Computed values

At the r2SCAN+rVV10, without spin-orbit coupling, averaged at 300 K, over all directions level, NaBiTiO4 [P2/c] shows an average hole effective mass of 2.11 m_0.
According to r2SCAN+rVV10, without spin-orbit coupling, averaged at 300 K, over all directions, Na2Bi2Ti3O10 [Pc] has an average hole effective mass of 6.18 m_0.
At the r2SCAN+rVV10, averaged at 300 K level, Ag$_3$InF$_6$ [P4$_2$/mcm] shows an average hole effective mass of 3.36 m_0.
At the r2SCAN+rVV10, without spin-orbit coupling, averaged at 300 K, over all directions level, Ca$_3$MoO$_6$ [R-3] shows an average hole effective mass of 5.15 m_0.
According to r2SCAN+rVV10, without spin-orbit coupling, averaged at 300 K, over all directions, Ca$_3$Pb$_4$Se$_7$ [R3] has an average hole effective mass of 0.54 m_0.
According to r2SCAN+rVV10, averaged at 300 K, Ga$_2$AlGe$_3$As$_3$O$_{18}$ [P312] has an average hole effective mass of 2.13 m_0.
At the r2SCAN+rVV10, averaged at 300 K level, TlAl$_3$(BO$_3$)$_4$ [C2/c] shows an average hole effective mass of 6.15 m_0.
At the r2SCAN, averaged at 300 K, over all directions level, ZnBeS2 [I-42d] shows an average hole effective mass of 0.79 m_0.
At the r2SCAN+rVV10, without spin-orbit coupling, averaged at 300 K, over all directions level, Cs$_3$Tb$_2$Te$_2$BrCl$_4$ [Pmmn] shows an average hole effective mass of 0.89 m_0.
At the r2SCAN+rVV10, without spin-orbit coupling, averaged at 300 K, over all directions level, Dy$_6$OsO$_{12}$ [R-3] shows an average hole effective mass of 4.63 m_0.
At the r2SCAN+rVV10, averaged at 300 K level, Mg$_{10}$ZnO$_{10}$(OH)F [R-3m] shows an average hole effective mass of 3.39 m_0.
At the r2SCAN+U+rVV10, without spin-orbit coupling, averaged at 300 K, over all directions level, CaMg$_5$Ni$_2$O$_8$ [I4/mmm] shows an average hole effective mass of 1.34 m_0.
According to r2SCAN, averaged at 300 K, over all directions, Li$_2$CdGeS$_4$ [I-4] has an average hole effective mass of 1.52 m_0.
At the r2SCAN+rVV10, averaged at 300 K level, InAsO$_4$ [Cmcm] shows an average hole effective mass of 1.91 m_0.
At the r2SCAN, without spin-orbit coupling, averaged at 300 K, over all directions level, Ag2CuPO4 [P1] shows an average hole effective mass of 3.23 m_0.
According to r2SCAN+rVV10, without spin-orbit coupling, averaged at 300 K, over all directions, Cs2Rb3Na2Ag8V5O20 [C2] has an average hole effective mass of 1.96 m_0.